When Ba2IrZnO6 in Fm-3m, no. 225 is calculated with HSE06 (remark: doubtful: it includes the strain energy of another functional's geometry), the formation energy per atom is -1.8 eV atom⁻¹.

We ran SOGGA11 on TaTiVWS8 in P2/m, no. 10 (remark: doubtful: it includes the strain energy of another functional's geometry) and found that its formation energy per atom is -0.9 eV atom⁻¹.

When In2Se3S2 in Cm is calculated with LDA, the formation energy per atom is -0.4 eV atom⁻¹.

When Rh3Co4Ti in Pmm2, no. 25 is calculated with PBEsol, the formation energy per atom is -0.1 eV atom⁻¹.

When SrAgSn in P-62m, no. 189 is calculated with vdW-DF2, the formation energy per atom is -0.5 eV atom⁻¹.

We ran BEEF-vdW on Mn2FeAs in F-43m, no. 216 (remark: doubtful: it includes the strain energy of another functional's geometry) and found that its formation energy per atom is 0.0 eV atom⁻¹.

We ran PET-OMat-S (machine-learned potential) on LiSmAu2P2 in P-3m1, no. 164 and found that its formation energy per atom is -0.8 eV atom⁻¹.

We ran PBEsol on CuGaTi2S6 in R3, no. 146 and found that its formation energy per atom is -0.9 eV atom⁻¹.

We ran PET-OMat-S (machine-learned potential) on CoPtZrSi2 in F222, no. 22 and found that its formation energy per atom is -0.8 eV atom⁻¹.

When Ni8Cd in I4/mmm, no. 139 is calculated with SCAN+rVV10 (remark: doubtful: it includes the strain energy of another functional's geometry), the formation energy per atom is 0.1 eV atom⁻¹.

We ran HSE06 on SrZrTeO6 in P312, no. 149 and found that its formation energy per atom is -2.5 eV atom⁻¹.

When TaV3Ir2Co4 in Cmmm, no. 65 is calculated with r2SCAN, the formation energy per atom is -0.2 eV atom⁻¹.

We ran PET-OMat-S (machine-learned potential) on HfZr3P4 in P-3m1 and found that its formation energy per atom is -1.4 eV atom⁻¹.

We ran HSE06 on Mn2FeCoC4 in I-4, no. 82 (remark: doubtful: it includes the strain energy of another functional's geometry) and found that its formation energy per atom is 1.0 eV atom⁻¹.

We ran rVV10 on CAl4Cl6O in R3m, no. 160 and found that its formation energy per atom is -1.1 eV atom⁻¹.

We ran LDA on Sr4Mg4SnSb3 in Pm, no. 6 (remark: doubtful: it includes the strain energy of another functional's geometry) and found that its formation energy per atom is -0.7 eV atom⁻¹.

We ran PBEsol on LaCoGe3 in I4mm and found that its formation energy per atom is -0.7 eV atom⁻¹.

We ran optB88-vdW on Zr4PdNi in I422, no. 97 and found that its formation energy per atom is -0.4 eV atom⁻¹.

We ran MACE-MPA-0 (machine-learned potential) on MgCoIrSn in F-43m, no. 216 and found that its formation energy per atom is -0.2 eV atom⁻¹.

When FePSe4 in C2/m, no. 12 is calculated with rev-vdW-DF2, the formation energy per atom is -0.2 eV atom⁻¹.

When Bi2Sb2SeTe5 in Cm, no. 8 is calculated with r2SCAN (remark: doubtful: it includes the strain energy of another functional's geometry), the formation energy per atom is -0.2 eV atom⁻¹.

When Cu4RuAl5 in P4/mmm is calculated with SOGGA11, the formation energy per atom is -0.3 eV atom⁻¹.

When USn in R-3m, no. 166 is calculated with PBEsol, the formation energy per atom is 0.1 eV atom⁻¹.

When 3R-NbS2 in R3m is calculated with r2SCAN+D3(BJ), the formation energy per atom is -1.3 eV atom⁻¹. When NbS2 (phase not stated) is measured, the formation enthalpy is -356 kJ/mol (298.15 K).